Simulation summary

When Cu4Zn3Ga2 (P4/mmm) is calculated with r2SCAN, the phonon-limited resistivity at room temperature along the most conductive direction (r2SCAN) is 6.65 μΩ cm, the resistivity anisotropy ρ_max/ρ_min (r2SCAN) is 1.64, the r2SCAN electron-phonon resistivity at 77 K in the Ziman approximation is 1.43 μΩ cm, the r2SCAN phonon-limited TCR at room temperature is 0.352 % per K, the τ_Drude (300 K, r2SCAN) is 11.2 fs and the intraband plasma energy at the r2SCAN level is 7.56 eV.
We ran a calculation of effective masses (r²SCAN on HSE06's structure, without spin-orbit coupling) on Sr3MoO6 (R-3) and found that its m*_DOS,e is 3.72 m_0, its valence-band DOS effective mass is 14.92 m_0, its direction-averaged hole mass is 6.01 m_0, its minimum energy separation to the next conduction band for states near the CBM is 0.09 eV, its smallest principal value of the conduction-band effective mass tensor is 1.76 m_0 and its electron effective mass in the heaviest direction is 2.19 m_0.
We ran r²SCAN+U on PdV2O6 (P4_2/mnm) and found that its shear modulus μ is 109 GPa and its elastic modulus is 286 GPa.
We ran PBEsol, harmonic on Ca2ZnGa7 (P-4m2) and found that its lowest Γ-point optical phonon frequency (PBEsol, negative if imaginary) is 21 cm-1, its highest Γ-point phonon frequency without LO-TO splitting (PBEsol) is 252 cm-1, its min ω_ph(q) over cell-doubling q (PBEsol, < 0 if imaginary) is -19 cm-1, its most negative phonon frequency (PBEsol, 0 if no imaginary modes) is -19 cm-1 and its ω_max (PBEsol phonons) is 260 cm-1.